Compound, System, Theory, Remark, ΔE relative to the polar Pca2_1 phase [meV per formula unit]
antipolar Pbca-Hf0.5Zr0.5O2 with 3.12% of the host cations replaced by cobalt and 1.56% of the oxygen sites left vacant to compensate, "unstressed, disorder represented by a single Zr16Hf15CoO63 quasirandom cell", r²SCAN+rVV10, not checked against measurements, -13.7
Ce-doped monoclinic Hf0.5Zr0.5O2 (P21/c) with 12.5% of cation sites substituted, "unstressed, disorder represented by a single Hf14Zr14Ce4O64 quasirandom cell", r²SCAN+rVV10, not checked against measurements, -10.3
"V,N-codoped t-Hf0.5Zr0.5O2 (P42/nmc) with 12.5% V on the cation sublattice and 6.25% N on the anion sublattice", "unstressed, disorder represented by a single Hf14Zr14V4O60N4 quasirandom cell", GGA-PBEsol, "the same calculation in r2SCAN+rVV10 missed its lab check; the tetragonal cell is distorted, and is tetragonal only on average", 1.7
non-polar orthorhombic (Pbcn) Hf0.5Zr0.5O2 with Ge on 3.12% of the cation sites, "stress-free, one quasi-random Zr16Hf15GeO64 cell", HSE06 on r²SCAN+rVV10 geometries, not checked against measurements, 8.2
monoclinic (P21/c) ZrO2 with La on 12.5% of the cation sites and compensating vacancies on 3.12% of the O sites, "stress-free, one quasi-random Zr28La4O62 cell", r2SCAN meta-GGA, not checked against measurements; the polar phase is strongly distorted, -8.5
"Dy-doped m-Hf0.5Zr0.5O2 (P21/c), 6.25 cat% Dy, with 1.56% compensating O vacancies", "unstressed, disorder represented by a single Hf15Zr15Dy2O63 quasirandom cell", DFT-LDA, not checked against measurements, -32.1
"La/Gd co-doped o-HfO2 (nonpolar Pbcn, 3.12 cation% La, 3.12 cation% Gd, 1.56% of O sites vacant for charge compensation)", "unstressed, disorder represented by a single Hf30LaGdO63 quasirandom cell", r2SCAN meta-GGA, not checked against measurements, 36.3
"In-doped m-Hf0.5Zr0.5O2 (P21/c), 12.5 cat% In, with 3.12% compensating O vacancies", "unstressed, disorder represented by a single Hf14Zr14In4O62 quasirandom cell", HSE06 on r²SCAN+rVV10 geometries, not checked against measurements, -60.2